Calculated properties

ordered Mg₀.₂₅Hg₀.₅Zn₀.₂₅Se in I-42m
functional: r²SCAN
average volume per atom: 26.9 A^3/atom